| Compound | Case | Method | Remark | Stable charge across the gap of amorphous InGa3Zn2O8 [e] |
|---|---|---|---|---|
| tin on the gallium site with added hydrogen near the interface of a-Al2O3 on a-InGa3Zn2O8 | in the amorphous InGa3Zn2O8, 2.2 Å away from interface 1 | HISS | one site in one model; shallow levels aren't counted | 2 |
| complex of one oxygen vacancy and 2 hydrogen atoms near the a-HfO2/a-InGa3Zn2O8 interface | in the amorphous HfO2, 1.0 Å away from interface 1 | r²SCAN | one site in one model; shallow levels aren't counted; the passivant doesn't stay bonded at the defect; includes a wider rearrangement of the stack | 4 |